{"formula": "monoclinic ZrO2", "sg": "P21/c", "case": "Os on Zr's site, charge -3, spin 1/2, about C1 symmetry, nucleus: Zr with 7 O at 2.06 to 2.22 Å, 3.55 Å from the atom with the most spin", "xc": "r²SCAN on HSE06 geometries", "remark": "not checked against measurements; this charge is never the stable one", "quadrupolar coupling constant of ⁹¹Zr [MHz]": -17.8}